compound & symmetry & system & theory & remark & result \\
\hline
Pt2PdNiGe4 & Pm & -1.5% uniaxial strain along [001] & GGA-PBEsol & - & near-Fermi-level density of states (DOS, window half-width ≈ 0.2 eV) 0.276 states/eV per atom; ΔE vs. the undeformed cell 1.492 meV per atom; uniaxial stress σ (positive in tension) -2.016 GPa \\
rhombohedral MnPtNi2 & R-3m, rhombohedral & - & vdW-DF & not the ground state & near-Fermi-level density of states (DOS, window half-width ≈ 0.2 eV) 1.126 states/eV per atom; average vF 2.804 10⁵ m/s; spin polarization near the Fermi level -41.24 %; largest on-site spin moment 3.374 Bohr magnetons \\
cubic Hg3Bi & Fm-3m, cubic & - & GGA-PBE & doubtful & near-Fermi-level density of states (DOS, window half-width ≈ 0.2 eV) 0.522 states/eV per atom \\
CuBr2 & P21/c & - & SCAN & - & near-Fermi-level density of states (DOS, window half-width ≈ 0.2 eV) 0.580 states/eV per atom \\
NiAs-type IrSn & P63/mmc & - & SCAN & - & near-Fermi-level density of states (DOS, window half-width ≈ 0.2 eV) 0.375 states/eV per atom; average vF 7.938 10⁵ m/s \\
B1 HfN & - & - & LDA & - & near-Fermi-level density of states (DOS, window half-width ≈ 0.2 eV) 0.309 states/eV per atom; average vF 10.81 10⁵ m/s \\
rhombohedral MgPdO2 & R-3m, rhombohedral & - & LDA & - & near-Fermi-level density of states (DOS, window half-width ≈ 0.2 eV) 1.286 states/eV per atom; average vF 1.591 10⁵ m/s \\
4H hexagonal Ag & - & +1.2% biaxial strain in the (0001) plane & GGA-PBEsol & - & near-Fermi-level density of states (DOS, window half-width ≈ 0.2 eV) 0.275 states/eV per atom; average vF 13.40 10⁵ m/s; average in-plane stress (tensile positive) 2.227 GPa \\
trigonal Sn3S2Te & P-3m1, trigonal & on the lattice of Pb3S2Te & GGA-PBEsol & - & near-Fermi-level density of states (DOS, window half-width ≈ 0.2 eV) 0.015 states/eV per atom \\
trigonal Sn2SSe2Te & P3m1, trigonal & - & PBE+D3(BJ) & - & near-Fermi-level density of states (DOS, window half-width ≈ 0.2 eV) 0.465 states/eV per atom \\
monoclinic CuPdCo4Pt2 & P2/m, monoclinic & - & GGA-PBEsol & - & near-Fermi-level density of states (DOS, window half-width ≈ 0.2 eV) 1.110 states/eV per atom; spin polarization near the Fermi level -69.13 %; largest on-site spin moment 1.801 Bohr magnetons \\
trigonal MoPt & P-3m1, trigonal & - & GGA-PBEsol & - & near-Fermi-level density of states (DOS, window half-width ≈ 0.2 eV) 1.075 states/eV per atom \\
PtSSe & P63mc & - & r²SCAN & - & near-Fermi-level density of states (DOS, window half-width ≈ 0.2 eV) 0.552 states/eV per atom \\
trigonal AuGaS2 & P3m1, trigonal & on the lattice of InGaS2 & PBE+D3(BJ) & - & near-Fermi-level density of states (DOS, window half-width ≈ 0.2 eV) 0.589 states/eV per atom \\
orthorhombic TaW2 & Fmmm, orthorhombic & - & rev-vdW-DF2 & - & near-Fermi-level density of states (DOS, window half-width ≈ 0.2 eV) 0.449 states/eV per atom; average vF 7.643 10⁵ m/s \\
BSb & - & sheet & LDA (VWN) & doubtful & near-Fermi-level density of states (DOS, window half-width ≈ 0.2 eV) 0.420 states/eV per atom \\
cubic TaSi & Fm-3m, cubic & - & GGA-PBEsol & - & near-Fermi-level density of states (DOS, window half-width ≈ 0.2 eV) 0.578 states/eV per atom; average vF 6.554 10⁵ m/s \\
rhombohedral Ge2Si2C & R3m, rhombohedral & -3% biaxial strain in the (0001) plane, other dimensions held & PBE+D3(BJ) & - & near-Fermi-level density of states (DOS, window half-width ≈ 0.2 eV) 0.195 states/eV per atom \\
trigonal SrGeCO & P3m1, trigonal & on the lattice of SrSnCO & WC & doubtful & near-Fermi-level density of states (DOS, window half-width ≈ 0.2 eV) 0.060 states/eV per atom \\
YReIr2Si2 & Cmmm & - & optB88-vdW & doubtful & near-Fermi-level density of states (DOS, window half-width ≈ 0.2 eV) 0.767 states/eV per atom \\
trigonal VSe2 & P-3m1, trigonal & on the lattice of SnSe2 & r²SCAN+rVV10 & - & near-Fermi-level density of states (DOS, window half-width ≈ 0.2 eV) 1.143 states/eV per atom; spin polarization near the Fermi level 83.12 %; largest on-site spin moment 1.665 Bohr magnetons \\
Pb2SrIrO6 & Fm-3m & at 6 GPa & GGA-PBEsol & - & near-Fermi-level density of states (DOS, window half-width ≈ 0.2 eV) 0.538 states/eV per atom \\
trigonal MoNb2N3 & P-3m1, trigonal & - & GGA-PBEsol & - & near-Fermi-level density of states (DOS, window half-width ≈ 0.2 eV) 0.530 states/eV per atom \\
In2O3 & P-4m2 & on the lattice of Gd2O3 & r²SCAN & - & near-Fermi-level density of states (DOS, window half-width ≈ 0.2 eV) 0.163 states/eV per atom \\
Pt3PdSi4 & Pm & +2.4% shear strain between [001] and [100] & GGA-PBEsol & - & near-Fermi-level density of states (DOS, window half-width ≈ 0.2 eV) 0.234 states/eV per atom; ΔE vs. the undeformed cell 2.699 meV per atom; tangential stress 2.411 GPa \\
tetragonal Th2Cu & I4/mcm, tetragonal & on the lattice of Th2Au & LDA & - & near-Fermi-level density of states (DOS, window half-width ≈ 0.2 eV) 1.355 states/eV per atom \\
rhombohedral CuAuO2 & R-3m, rhombohedral & at 4 GPa & GGA-PBE & - & near-Fermi-level density of states (DOS, window half-width ≈ 0.2 eV) 0.766 states/eV per atom; average vF 2.830 10⁵ m/s; spin polarization near the Fermi level 10.16 %; largest on-site spin moment 0.554 Bohr magnetons \\
orthorhombic ordered Zr0.5Ti0.5Si2 & F222, orthorhombic & +0.8% uniaxial strain along [010] & GGA-PBEsol & - & near-Fermi-level density of states (DOS, window half-width ≈ 0.2 eV) 0.360 states/eV per atom \\
FeB-type TiSi & - & +0.8% biaxial strain in the (010) plane & GGA-PBEsol & - & near-Fermi-level density of states (DOS, window half-width ≈ 0.2 eV) 0.318 states/eV per atom; ΔE vs. the undeformed cell 1.590 meV per atom; average in-plane stress (tensile positive) 2.260 GPa \\
antiperovskite MnFe3N & - & - & revPBE & - & near-Fermi-level density of states (DOS, window half-width ≈ 0.2 eV) 1.128 states/eV per atom; spin polarization near the Fermi level -9.44 %; largest on-site spin moment 3.401 Bohr magnetons \\
monoclinic NbMoSe4 & Cm, monoclinic & +1.5% uniaxial strain along [100] & rev-vdW-DF2 & - & near-Fermi-level density of states (DOS, window half-width ≈ 0.2 eV) 0.636 states/eV per atom; ΔE vs. the undeformed cell 0.622 meV per atom; uniaxial stress σ (positive in tension) 0.687 GPa \\
orthorhombic YRe2SiC & Cmcm, orthorhombic & - & GGA-PBEsol & - & near-Fermi-level density of states (DOS, window half-width ≈ 0.2 eV) 0.431 states/eV per atom \\